DFT results

compound  symmetry  functional  remark  mixing enthalpy with respect to I41/a ScTaO$_4$ and I41/a ScNbO$_4$ [meV per atom]
Sc2TaNbO8  I-4  DFT-PBEsol  doubtful: it includes the strain energy of another functional's geometry  0.255